Simulation summary

## substrate-free 1L h-BN with one adsorbed Pt atom
HSE06 results
stable defect charge q (EF = midgap): 0.00 e
q_max (stable charge states): 0.00 e
minimum stable defect charge q_min: -1 e

## an adatom of Se on free-standing monolayer InSe
r²SCAN+rVV10 results
stable defect charge q (EF = midgap): 0.00 e

## S-site Cl in free-standing 1T-HfS₂ single layer
r²SCAN+rVV10 results
stable defect charge q (EF = midgap): 1 e

## Fe adatom defect in free-standing monolayer WS₂ (2H phase)
HSE06 results
stable defect charge q (EF = midgap): 1 e
q_max (stable charge states): 1 e
minimum stable defect charge q_min: 0.00 e

## phosphorus-for-sulfur substitution paired with a neighbouring sulfur vacancy within the same sulfur sublayer of free-standing 1L 2H-MoS₂
dielectric-dependent range-separated hybrid r²SCAN results
stable defect charge q (EF = midgap): -1 e
q_max (stable charge states): 1 e
minimum stable defect charge q_min: -1 e

## vacancy of Se beside a vacancy of Se across the layer in free-standing monolayer 2H-MoSe2
rev-vdW-DF2 results
stable defect charge q (EF = midgap): 0.00 e

## silicon atom replacing tungsten in a free-standing WSi₂N₄ monolayer
HSE06 results
remark: a charge is only barely stable
stable defect charge q (EF = midgap): -1 e
q_max (stable charge states): 1 e
minimum stable defect charge q_min: -2 e

## Ge vacancy in free-standing puckered monolayer GeS
dielectric-dependent range-separated hybrid r²SCAN results
stable defect charge q (EF = midgap): 0.00 e
q_max (stable charge states): 1 e
minimum stable defect charge q_min: -2 e

## Janus 2H WSSe monolayer (no substrate) with substitutional W_Se
dielectric-dependent range-separated hybrid r²SCAN results
stable defect charge q (EF = midgap): 0.00 e
q_max (stable charge states): 1 e
minimum stable defect charge q_min: -1 e

## Cl on Se's site beside Cl on Se's site in the same plane in free-standing monolayer 2H-WSe2
dielectric-dependent range-separated hybrid r²SCAN results
stable defect charge q (EF = midgap): 1 e
q_max (stable charge states): 2 e
minimum stable defect charge q_min: -1 e

## Se on S's site in free-standing monolayer 1T-SnS2
dielectric-dependent range-separated hybrid r²SCAN results
remark: a charge is only barely stable
stable defect charge q (EF = midgap): 0.00 e
q_max (stable charge states): 2 e
minimum stable defect charge q_min: 0.00 e

## interstitial Se inside the layer of free-standing Janus 2H-MoSSe monolayer
rev-vdW-DF2 results
stable defect charge q (EF = midgap): 0.00 e

## oxygen-for-tellurium substitution paired with a neighbouring tellurium vacancy within the same tellurium sublayer of free-standing 1L 2H-MoTe₂
HSE06 results
stable defect charge q (EF = midgap): 0.00 e
q_max (stable charge states): 0.00 e
minimum stable defect charge q_min: -1 e

## Hf-site Se in free-standing 1T-HfSe₂ single layer
dielectric-dependent range-separated hybrid r²SCAN results
stable defect charge q (EF = midgap): 0.00 e
q_max (stable charge states): 0.00 e
minimum stable defect charge q_min: -2 e

## neighbouring pair of S vacancies in one S sublayer of free-standing monolayer 1T-ZrS₂
HSE06 results
remark: a further charge may be stable
stable defect charge q (EF = midgap): 2 e
q_max (stable charge states): 2 e
minimum stable defect charge q_min: 0.00 e

## fluorine atom replacing sulfur in a free-standing GaS monolayer
rev-vdW-DF2 results
stable defect charge q (EF = midgap): 1 e

## bromine atom replacing selenium in a free-standing GaSe monolayer
HSE06 results
stable defect charge q (EF = midgap): 1 e
q_max (stable charge states): 1 e
minimum stable defect charge q_min: -1 e

## I on P's site in free-standing monolayer phosphorene
dielectric-dependent range-separated hybrid r²SCAN results
stable defect charge q (EF = midgap): 0.00 e
q_max (stable charge states): 0.00 e
minimum stable defect charge q_min: -1 e

## O on an outer site of N in free-standing monolayer MoSi2N4
rev-vdW-DF2 results
stable defect charge q (EF = midgap): 1 e

## adatom of Sb on free-standing pentagonal monolayer PdSe₂
rev-vdW-DF2 results
stable defect charge q (EF = midgap): 0.00 e

## phosphorus atom replacing tellurium in a free-standing GaTe monolayer
dielectric-dependent range-separated hybrid r²SCAN results
stable defect charge q (EF = midgap): -1 e
q_max (stable charge states): 1 e
minimum stable defect charge q_min: -1 e

## vacancy of S in free-standing monolayer PdS2 (pentagonal)
HSE06 results
stable defect charge q (EF = midgap): 0.00 e
q_max (stable charge states): 0.00 e
minimum stable defect charge q_min: -1 e

## atomic arsenic adsorbed on a freestanding monolayer of gray arsenic
r²SCAN+rVV10 results
stable defect charge q (EF = midgap): 0.00 e